Simulation summary

LDA predicts that orthorhombic Ge₂N₂O in Cmc2₁ (remark: doubtful: it includes the strain energy of another functional's geometry) has an E_form of -0.9 eV/atom.
PBE predicts that monoclinic ordered Mg₀.₅Zn₀.₅O in Pm has an E_form of -2.0 eV/atom.
r2SCAN gives cubic Nb₃Sb in Pm3̄n an E_form of -0.4 eV/atom.
optB88-vdW gives tetragonal ordered Ba₀.₅Sr₀.₅ZrO₃ in P4/mmm an E_form of -3.7 eV/atom.
WC predicts that monoclinic Fe₃Co₃PdPt₂Ni₃ in Pm (remark: doubtful: it includes the strain energy of another functional's geometry) has an E_form of 0.0 eV/atom.
PBEsol gives monoclinic ordered YSc₂In₀.₅Ga₀.₅N₄ in Pm an E_form of -1.5 eV/atom.
PBE+D3(BJ) predicts that trigonal ordered In₀.₅Ga₀.₅S₀.₂₅Se₀.₇₅ in P3m1 has an E_form of -0.5 eV/atom.
PET-OMat-S (machine-learned potential) predicts that hexagonal AgAl in P6̄m2 has an E_form of -0.1 eV/atom.
PBE predicts that monoclinic ordered Hf₀.₅Zr₀.₅SeTe in Pm (remark: doubtful: it includes the strain energy of another functional's geometry) has an E_form of -1.1 eV/atom.
WC predicts that cubic Li₃In in Fm3̄m (remark: doubtful: it includes the strain energy of another functional's geometry) has an E_form of -0.3 eV/atom.
PBE predicts that monoclinic ordered Ga₀.₇₅Al₀.₂₅As₀.₅P₀.₂₅Sb₀.₂₅ in Pm has an E_form of -0.3 eV/atom.
r2SCAN+D3(BJ) predicts that tetragonal Ca₂CuO₂Br₂ in I4/mmm has an E_form of -2.3 eV/atom.
LDA predicts that hexagonal BAs (boron monoarsenide) in P6₃/mmc has an E_form of 0.4 eV/atom.
PBE+D4 gives monoclinic In₅GaAsP₂Sb₃ in Pm (remark: doubtful: it includes the strain energy of another functional's geometry) an E_form of -0.1 eV/atom.
PBEsol predicts that tetragonal Tl₃GeF₇ in P4/mbm has an E_form of -2.1 eV/atom.
PBEsol gives Sc2AlGa3 in R-3m an E_form of -0.6 eV/atom.